Simulation summary

BiSBr (space group P21/m), sheet, 1 layer by HISS -> IP 7.39 eV
hexagonal close-packed Al, (101̄1) slab, slab thickness = 19.6 Å by DFT (PBEsol) -> work function 4.14 eV [observed: Al (Fm-3m): work function 4.25 eV]
PbSe₂Sn, two-dimensional crystal by DFT-LDA (remark: doubtful) -> IP 5.89 eV
ZrVS4 (space group Pc), (010) surface, 12.0 Å film by DFT (r2SCAN) -> net magnetization 0.17 μ_B/atom